Computed values

- aqueous cleavage of the Si-As bond of SiH2(OH)-AsH2 (a cluster model of arsenic-doped silicon) by HF, plus 3 explicit H2O, etchant conc. 1 M, proceeding associatively: PBE0-D3(BJ)/SMD//B3LYP-D4 (remark: this method missed its lab check) Gibbs free energy of the reactant complex relative to the separated reactants at 25 °C 18.5 kJ/mol, G(TS1) − ΣG(isolated reactants) at 25 °C (Si–F bond formation and 2 H transfers) 55.1 kJ/mol, ΔG(INT) vs. separated reactants (adduct, 25 °C) 46.1 kJ/mol, Gibbs free energy ΔG at 25 °C of the second transition state, involving cleavage of the Si–As bond and 2 hydrogen transfers, referenced to infinitely separated reactants 50.4 kJ/mol, free energy of the product complex with respect to the isolated reactants at 25 °C -53.0 kJ/mol